First-principles data

compound, system, functional, remark, ΔrG(25 °C) [kJ mol⁻¹]
the aqueous reaction H2O2 + Ge(OH)2(GeH3)(OGeH3) → Ge(OH)2(OOH)(GeH3) + GeH3(OH), "undissociated molecules at 1 mol/L in pure water, no explicit solvent", PBE0-D3(BJ)/SMD//B3LYP-D4, checked against only a few measurements, 10.8
H2O2 + Sn(OH)3(OSnF2(OH)) → SnF2(OH)(OOH) + Sn(OH)4 (in water), "undissociated molecules at 1 mol/L in pure water, no explicit solvent", LC-ωPBE-D3(BJ)/SMD//B3LYP-D4, checked against only a few measurements, 17.7
formation of CH3COOH and GeF(OH)(SiH3)(OSiH3) from CH3C(O)OOH and GeF(OH)(SiH3)2 in aqueous solution, "undissociated molecules at 1 mol/L in pure water, no explicit solvent", PBE0-D3(BJ)/SMD//B3LYP-D4, checked against only a few measurements, -434.5
the aqueous reaction CH3C(O)OOH + Si(OH)3(SiF3) → CH3COOH + Si(OH)3(OSiF3), "undissociated molecules at 1 mol/L in pure water, no explicit solvent", ωB97M-V/C-PCM//B3LYP-D4, checked against only a few measurements, -584.3
formation of H2SO4 and GeH3(OH) from S(O)2(OH)(OOH) and GeH4 in aqueous solution, "undissociated molecules at 1 mol/L in pure water, no explicit solvent", PBE0-D3(BJ)/SMD//B3LYP-D4, checked against only a few measurements, -373.1
formation of CHF3 and Si(OH)4 from H2O and Si(OH)3(CF3) in aqueous solution, "undissociated molecules at 1 mol/L in pure water, no explicit solvent", PBE0-D3(BJ)/SMD//B3LYP-D4, checked against only a few measurements, -134.2
formation of H2O and SiF2(OH)(OCH2SiH3) from H2O2 and SiF2(OH)(CH2SiH3) in aqueous solution, "undissociated molecules at 1 mol/L in pure water, no explicit solvent", LC-ωPBE-D3(BJ)/SMD//B3LYP-D4, checked against only a few measurements, -292.7
the aqueous reaction H2O2 + SiH(OH)2(NHSiH3) → SiH3(NH2) + SiH(OH)2(OOH), "undissociated molecules at 1 mol/L in pure water, no explicit solvent", DLPNO-CCSD(T)/CBS//B3LYP-D4 plus ωB97M-V/SMD solvation, checked against only a few measurements, -13.3
solution-phase reaction HCl + Al(OH)2(NHAlF(OH)(H2O))(H2O) → Al(OH)2(NH2)(H2O) + AlFCl(OH)(H2O) (H2O solvent), "undissociated molecules at 1 mol/L in pure water, no explicit solvent", r²SCAN-D4/SMD//B3LYP-D4, checked against only a few measurements, -64.5
aqueous reaction HOCl + H16Si10 (SMILES [SiH2]1[SiH]2[SiH2][SiH]3[SiH2][SiH]1[SiH2][SiH]([SiH2]2)[SiH2]3) → HCl + H16OSi10 (SMILES O[SiH]1[SiH]2[SiH2][SiH]3[SiH2][SiH]([SiH2]2)[SiH2][SiH]1[SiH2]3), "undissociated molecules at 1 mol/L in pure water, no explicit solvent", DLPNO-CCSD(T)/CBS//B3LYP-D4 plus ωB97M-V/SMD solvation, checked against only a few measurements, -320.9
the aqueous reaction NH2OH + SiH(OH)(SiH3)2 → Si(OH)(ONH2)(SiH3)2 + H2, "undissociated molecules at 1 mol/L in pure water, no explicit solvent", DLPNO-CCSD(T)/CBS//B3LYP-D4 plus ωB97M-V/SMD solvation, checked against only a few measurements, -65.5
formation of CH3COOH and SiF3(OSbH2) from CH3C(O)OOH and SiF3(SbH2) in aqueous solution, "undissociated molecules at 1 mol/L in pure water, no explicit solvent", PBE0-D3(BJ)/SMD//B3LYP-D4, checked against only a few measurements, -413.7